TiV7 in R-3m, Ta substituting for Ti, 1 in 4 by r²SCAN => DOS within ~0.4 eV of E_F 1.558 states/eV per atom
monoclinic C3 Ge2 Si3 in No. 6 by r²SCAN => a-axis lattice constant 4.793 Å, unit cell dimension b 3.136 Å, unit-cell edge length c 6.927 Å, density 4.236 g/cc, average nearest-neighbor distance 1.866 Å, Si–neighbour distance averaged over the 2 closest atoms 1.909 Å
orthorhombic ordered Hg0.8Zn0.2Se0.4Te0.6 in No. 44, neutral vacancy on the tellurium sublattice (V_{Te}) (site 1 of 3), cell size N_atoms = 30 by HSEsol => computed maximum gap around the Fermi energy 0.779 eV, computed energy gap between occupied and unoccupied states 0.779 eV
cubic RhAl intermetallic in No. 198 by r²SCAN => average volume per atom 13.7 Å³ per atom
orthorhombic Au6 Ca3 Ge1 Si5 in No. 42 by LDA (remark: doubtful: it includes the strain energy of another functional's geometry) => enthalpy of formation -0.57 eV atom⁻¹
Mn3Ir3Co3PbSi2 in Imm2 by MACE-MPA-0 (machine-learned potential) (remark: doubtful: the cell and its end members may not have kept one structure) => enthalpy of mixing ΔH_mix from the F-43m end members MnIrCoPb and MnIrCoSi 7.040 meV atom⁻¹
tetragonal PdAuAl4 intermetallic in No. 123, (101) facet, t_film = 10.3 Å by HSE06 => computed energy band gap 0.00 eV
tetragonal Br1 Np1 O1 in No. 129 by rev-vdW-DF2 (remark: doubtful) => DOS within ~0.4 eV of E_F 1.736 states/eV per atom, spin polarization near E_F 99.74 %
monoclinic Ti5Ta3C4 (titanium tantalum carbide) in No. 8, carbon-site boron (B_{C}) (next to 2 Ta and 4 Ti), sublattice concentration 1/8 by PBEsol => substitutional energy 0.98 eV
CdNi3O4 in Pm-3n by r²SCAN => average volume per atom 9.9 Å³ per atom
orthorhombic Ag1 I1 Te3 in No. 53, tellurium-site arsenic (As_{Te}) (3-fold site), sublattice concentration 1/24 by PET-OMAD-S (machine-learned potential) => substitutional energy 0.31 eV
Nb4Se3S3 in Pm by PET-OMat-S (machine-learned potential) => average volume per atom 19.7 Å³ per atom
LiLuSTe in P3m1, (11-20) surface, 8.2 Å film by HISS+SOC (remark: doubtful: it includes the strain energy of another functional's geometry) => surface energy σ 0.58 J m-2
orthorhombic NbCo3Ni3Al intermetallic in No. 38 by HSE06 => DOS within ~0.4 eV of E_F 0.357 states/eV per atom, spin polarization near E_F -17.93 %, maximum spin magnetic moment on a single atom 1.780 Bohr magnetons
orthorhombic NbPtSi (niobium platinum silicide) in No. 62, (110) facet, t_film = 6.6 Å by HSE06 => work function φ 4.42 eV
La3Pd6Zn2Al intermetallic, (10-10)-oriented film, thickness t ≈ 10 Å (ordered-cell indices), Sc substitution at the outermost La sites by PBEsol => computed energy band gap 0.00 eV
Mg2Si in P4/nmm, neutral Mg-on-Si antisite, 24-atom cell, Mg-rich by r²SCAN => defect formation enthalpy ΔH_f 1.32 eV
tetragonal MgHf2Zr intermetallic in No. 99 by HSE06 => DOS within ~0.4 eV of E_F 0.780 states/eV per atom
YScAlN3 in P3m1, neutral Sc vacancy (site 1 of 2), 48-atom cell, from the pure elements by PBEsol (remark: doubtful) => defect formation enthalpy ΔH_f 9.50 eV
orthorhombic TiTaCo2Al4 intermetallic in No. 25, tantalum-site molybdenum (Mo_{Ta}), sublattice concentration 1/4 by r²SCAN+rVV10 => DOS within ~0.4 eV of E_F 0.455 states/eV per atom
Ti2InN in P63/mmc, (10-10) surface, 5.3 Å film by PBEsol => work function φ 4.02 eV
Ni3Bi2Se2 in C2/m, neutral Bi vacancy (site 1 of 2), 28-atom cell by r²SCAN => DOS within ~0.4 eV of E_F 0.381 states/eV per atom
monoclinic C5 Hf1 Nb2 Si2 in No. 8 by optB88-vdW => DOS within ~0.4 eV of E_F 0.355 states/eV per atom
orthorhombic Ta2O5 (tantalum oxide) in No. 65, tantalum-site gadolinium (Gd_{Ta}), sublattice concentration 1/12 by PBEsol => substitutional energy 3.82 eV